Computed values

With optB86b-vdW, we obtain for ZnPd2V in No. 69 a density of states within about 0.4 eV of the Fermi level of 0.867 states/eV per atom and a largest spin moment on one atom of 1.510 μB.

With optB88-vdW, we obtain for Al4Ga2N5P in No. 156 (+0.75% equibiaxial strain in (11-20)) a density of states within about 0.4 eV of the Fermi level of 0.057 states/eV per atom.

Calculations on CuPS in Pnma with DFT-PBEsol yield a density of states within about 0.4 eV of the Fermi level of 0.126 states/eV per atom.

With TASK, we obtain for ReSSe in No. 156 a density of states within about 0.4 eV of the Fermi level of 0.786 states/eV per atom.

With DFT (LDA), we obtain for V3Ta2HfC6 in No. 99 a density of states within about 0.4 eV of the Fermi level of 0.533 states/eV per atom.

Calculations on NbV5C2N4 in No. 38 with DFT-HSE06 yield a density of states within about 0.4 eV of the Fermi level of 0.233 states/eV per atom.

With r2SCAN+rVV10, we obtain for Mg8Ni3Rh in C2/m a density of states within about 0.4 eV of the Fermi level of 0.420 states/eV per atom and an energy of mixing from Mg2Rh and Mg2Ni in the I4/mmm structure of -0.506 meV/atom.

Calculations on Sn2ReTiS8 in No. 12 with r2SCAN+D3(BJ) yield a density of states within about 0.4 eV of the Fermi level of 0.475 states/eV per atom.

Calculations on TiZr2Te6 in No. 148 with BEEF-vdW yield a density of states within about 0.4 eV of the Fermi level of 0.473 states/eV per atom.

With rVV10, we obtain for Mo3TiS6Te2 in No. 156 (+3% equibiaxial strain in (0001)) a density of states within about 0.4 eV of the Fermi level of 0.282 states/eV per atom, an energy relative to the unstrained cell of 22.25 meV/atom and a mean in-plane stress, positive in tension of 5.445 GPa.

With DFT-r2SCAN, we obtain for ZrYSb2 in No. 12 a density of states within about 0.4 eV of the Fermi level of 0.475 states/eV per atom.

Calculations on PdTa2S4Se2 in C2/m with rVV10 yield a density of states within about 0.4 eV of the Fermi level of 0.169 states/eV per atom.

With DFT (LDA), we obtain for Zn2CuPd3 in No. 123 a density of states within about 0.4 eV of the Fermi level of 0.281 states/eV per atom.

With DFT-r2SCAN, we obtain for NbZr5C2N4 in No. 187 a density of states within about 0.4 eV of the Fermi level of 0.238 states/eV per atom.

With rMS-RPBEl, we obtain for AlB2-type ZrB2 a density of states within about 0.4 eV of the Fermi level of 0.102 states/eV per atom.

Calculations on SnAu2Ba2 in No. 12 with DFT-r2SCAN yield a density of states within about 0.4 eV of the Fermi level of 0.361 states/eV per atom.

With DFT (LDA), we obtain for NbSi5C6 in No. 156 a density of states within about 0.4 eV of the Fermi level of 0.202 states/eV per atom.

With MS1, we obtain for Ta3B2S in P63/mmc a density of states within about 0.4 eV of the Fermi level of 0.299 states/eV per atom.

With MS-B86bl, we obtain for AlB2-type YB2 in No. 191 a density of states within about 0.4 eV of the Fermi level of 0.311 states/eV per atom.

With DFT-r2SCAN, we obtain for Bi5Ti2O12 in No. 12 a density of states within about 0.4 eV of the Fermi level of 0.159 states/eV per atom.

Calculations on ordered Sn0.2Ge0.7Si0.1 in No. 44 with BLYP yield a density of states within about 0.4 eV of the Fermi level of 0.097 states/eV per atom.

Calculations on InSbTe3 in No. 8 with DFT (LDA) yield a density of states within about 0.4 eV of the Fermi level of 0.303 states/eV per atom.

With r2SCAN+rVV10+SOC, we obtain for Nb2S in No. 129 a density of states within about 0.4 eV of the Fermi level of 0.544 states/eV per atom.

Calculations on GaGd3C in No. 221 with DFT-r2SCAN yield a density of states within about 0.4 eV of the Fermi level of 0.502 states/eV per atom, a spin polarisation near the Fermi level of -19.30 %, a highest zone-centre vibration of the computed cell of 481.1 cm⁻¹ and a largest spin moment on one atom of 7.011 μB.

With PBEsol+SOC, we obtain for Au4Mn in No. 12 (remark: not the ground state) a density of states within about 0.4 eV of the Fermi level of 0.398 states/eV per atom, a largest spin moment on one atom of 3.908 μB and a largest orbital moment on one atom, in size of 0.016 μB. Experiment gives Au4Mn (I4/m) an ordered moment of 4.15 μB (for Mn, ordered alloy).

With DFT-PBEsol, we obtain for ordered GeS1.75Te0.25 in No. 160 a density of states within about 0.4 eV of the Fermi level of 0.294 states/eV per atom, a shear modulus (Hill average) of 14.02 GPa, a Young's modulus (Hill average) of 38.43 GPa, an elastic constant C11 of 69.71 GPa, an elastic constant C12 of 33.24 GPa and an elastic constant C13 of 35.87 GPa.

With DFT-r2SCAN, we obtain for TiRhCu2Al8 in P422 a density of states within about 0.4 eV of the Fermi level of 0.433 states/eV per atom.

With HSE12, we obtain for PtCd in No. 123 a density of states within about 0.4 eV of the Fermi level of 0.190 states/eV per atom and a highest zone-centre vibration of the computed cell of 168.7 cm⁻¹.

Calculations on ordered Ba1.5Ca2.5Cd in No. 1 with DFT-PBEsol yield a density of states within about 0.4 eV of the Fermi level of 1.169 states/eV per atom, a shear modulus (Hill average) of 9.51 GPa, a Young's modulus (Hill average) of 23.90 GPa, a highest zone-centre vibration of the computed cell of 146.1 cm⁻¹, an energy of mixing from Ca4Cd and Ba4Cd in the I4/m structure of 25.14 meV/atom and a Poisson's ratio (Hill average) of 0.256.

Calculations on FeV2Nb3 in No. 10 with DFT (LDA) yield a density of states within about 0.4 eV of the Fermi level of 1.090 states/eV per atom.

With MS2, we obtain for W2Ca3N6 in No. 139 ((001)-plane biaxial strain: -3.6%, cell clamped out of plane) a density of states within about 0.4 eV of the Fermi level of 0.091 states/eV per atom.

Calculations on α-TiBr3 with PBEsol+SOC yield a density of states within about 0.4 eV of the Fermi level of 0.802 states/eV per atom, a largest spin moment on one atom of 0.863 μB and a largest orbital moment on one atom, in size of 0.030 μB.